Sr₃Ti₂O₇ (110) surface [P4/mmm] / DFT (r2SCAN) / specific surface energy: 1.08 J m⁻²
Ba₃W₂O₉ [R3̄c] / r2SCAN+rVV10 / K0: 85 GPa
Mg₂AsN₃ [Cc] / hybrid DFT (HSE06) / net magnetization: 0.00 μB/atom
omeiite (OsAs₂), Hᵢ / r2SCAN+rVV10, against HSE06's band edges / formation energy of interstitial H⁺ with the Fermi level at the valence band maximum: 0.71 eV
LiSr2Mg2GaN4 [P21/m], (101) surface, slab: large / the study of adsorption in HSE06+D4 (starting from r2SCAN's structures) (remark: at this coverage) / adsorption energy ΔE_H calculated with HSE06+D4: -0.90 eV
Ba₄₀MoGeBi₁₄O₁₆ [I4/mmm] / r2SCAN+rVV10 / atomic volume: 33.9 Å3/atom
CoNiSi₂ [P2₁] / DFT (PBEsol) / net magnetization: 0.00 μB/atom
Li₇BiSe₂ [Ibam] / r2SCANh / formation energy from the elements: -1.10 eV per atom